According to r2SCAN+rVV10, InBi in P63mc has a shear modulus of 16 GPa and a Young's modulus of 43 GPa. According to r2SCAN+U+rVV10, triclinic MoCrF7 in P-1, No. 2 has a mass density of 4.17 g/cm³ and an energy above the lowest-energy combination of other phases of 7 meV/atom. According to DFT-r2SCAN, rhombohedral Hf2SrBaN4 in R-3m, No. 166 has an average volume per atom of 14.9 Å^3/atom. According to DFT-r2SCAN, rhombohedral Co3Fe2 in R-3m, No. 166 has a mass density of 8.47 g/cm³, an atomization energy per atom of 4.85 eV/atom and a total DOS at the Fermi energy of 0.505 per eV per atom.